Calculated properties

* In5P2As3 in I-4m2, no. 119: PBEsol+D3(BJ) (remark: doubtful: the gap is so narrow that the bands may be inverted) me* 0.02 m0
* GeSi3C4 in P-4m2, no. 115: DFT (PBEsol) (remark: without LO-TO splitting) highest optical phonon frequency at Γ 889 1/cm